* tetragonal (P4mm) phase of bulk BaTiO₃, at -0.6% biaxial strain in its (001) plane: PBEsol on r2SCAN+rVV10 geometries (remark: not checked against measurements) optical permittivity normal to (001) 5.53
* bulk orthorhombic Pca2_1 Hf₀.₅Zr₀.₅O₂, ordered alloy, stress-free: PBEsol on r2SCAN+rVV10 geometries (remark: not checked against measurements) optical permittivity normal to (001) 5.22